DFT results

We ran r2SCAN on HSE06 geometries on C substituting for N complexed with Mg substituting for Al in wurtzite aluminum nitride (charge 0, spin 1, about Cs symmetry, nucleus: Al with 3 N at 1.86 to 1.90 Å and 1 C at 1.95 Å, 1.95 Å from the atom with the most spin) (remark: the ground state is unsure) and found that its ²⁷Al quadrupolar coupling constant is 3.94 MHz and its net unpaired spin inside the atomic Voronoi polyhedron is 0.002 electrons.